DFT results

| compound | case | theory | remark | result |
|---|---|---|---|---|
| amorphous ZrAlHfSiOx (Zr:Al:Hf:Si = 42:23:18:17) | - | r2SCAN+rVV10 | a learned potential made the glass | mean Born charge of Al 2.99 e; mean Born charge of Hf 4.77 e; mean Born charge of O -2.24 e; mean Born charge of Si 3.47 e; mean Born charge of Zr 4.93 e |
| amorphous TaGaOx (Ta:Ga = 63:37) | - | r2SCAN+rVV10 | a learned potential made the glass | harmonic lattice specific heat C_V at 500 K 0.394 J/(g K); harmonic lattice specific heat C_V at 600 K 0.409 J/(g K) |
| amorphous Ge–Te–Se–S (13 at.% Ge, 8 at.% Te, 53 at.% Se and 26 at.% S) | - | r2SCAN+rVV10 | a learned potential made the glass; this method failed its lab check; its conductivities tend to be low | AF thermal conductivity at 600 K 0.119 W/(m K) |
| amorphous zirconium titanium oxide (Zr0.95Ti0.05O2) | - | r2SCAN+rVV10 | a learned potential made the glass; this method failed its lab check; its conductivities tend to be low | AF thermal conductivity at 100 K 0.512 W/(m K); AF thermal conductivity at 150 K 0.744 W/(m K); AF thermal conductivity at 200 K 0.909 W/(m K); AF thermal conductivity at 250 K 1.02 W/(m K); AF thermal conductivity at 400 K 1.20 W/(m K); AF thermal conductivity at 500 K 1.25 W/(m K) |
| amorphous Ge–As–Se (16 at.% Ge, 17 at.% As and 67 at.% Se) | - | r2SCAN+rVV10 | a learned potential made the glass | mean Born charge of As 1.71 e; mean Born charge of Ge 2.46 e; mean Born charge of Se -1.03 e |
| amorphous As31Ge13Se56 | - | r2SCAN+rVV10 | a learned potential made the glass | harmonic lattice specific heat C_V at 500 K 0.318 J/(g K); harmonic lattice specific heat C_V at 600 K 0.320 J/(g K) |
| amorphous SiMgScOx (Si:Mg:Sc = 53:30:17) | - | r2SCAN meta-GGA | a learned potential made the glass | form. energy -3.051 eV per atom |
| amorphous InGaZnO (atomic ratio In:Ga:Zn:O = 14.3:14.3:14.3:57.1) | Ca_Zn, site-to-site average | r2SCAN meta-GGA | the same calculation in HSE06 failed its lab check; a learned potential made the glass | ε(+/0) − E_v -0.04 eV |